First-principles data

Formula, Symmetry, System, Theory, Remark, Result
Ga4AgCuAs2Te4, C222, -, optPBE-vdW, -, cell volume per atom 28.2 Å3/atom
Li2ZnSi, P63/mmc, "(0001) surface, 8.1 Å film", MS-PBEl, doubtful: it includes the strain energy of another functional's geometry, surface energy 0.38 J m⁻²
Hg2MgTe3, Imm2, -, DFT-r2SCAN, -, cell volume per atom 34.9 Å3/atom
Sn3Ta2S2Se8, P3m1, "substitutional N impurity at the S site (next to 3 Ta), site fraction 1/6", rVV10, -, density of electronic states g(E) within roughly 0.4 eV on either side of the Fermi level 0.352 states/eV per atom
La2AgGa2, C2/m, "neutral Ga vacancy (9-fold site), 30-atom cell, from the pure elements", SevenNet-0 (machine-learned potential), -, defect formation energy 1.58 eV
Ta2WMo5, Fmmm, -, DFT-r2SCAN, -, cell volume per atom 16.2 Å3/atom
Ca8Bi5S, I-4, -, LAK, -, density of electronic states g(E) within roughly 0.4 eV on either side of the Fermi level 0.395 states/eV per atom
Ni2CoRb2S4, Fmmm, "neutral missing Co atom, 36-atom supercell", DFT-PBEsol, -, density of electronic states g(E) within roughly 0.4 eV on either side of the Fermi level 0.415 states/eV per atom; degree of spin polarisation around EF -49.88 %; M_tot per cell 4.993 μ_B; largest local magnetic moment (spin contribution) 1.049 μ_B
VWSn, I4/mmm, "(110) surface, 4.5 Å film", HISS, -, total magnetic moment per atom 0.76 μB/atom
D024 Pt3Ti(0001) surface, -, film 11.2 angstroms in thickness, DFT-PBEsol, -, surface energy 2.11 J m⁻²
LaAg2Al2, P4/nmm, "(100) surface, 6.6 Å film", HSEsol, -, work function Φ 3.55 eV
Ta2Mn2O7(010) surface, C2/m, film 8.9 angstroms in thickness, HSE12s, not the ground state, conduction band minimum below the vacuum level 2.51 eV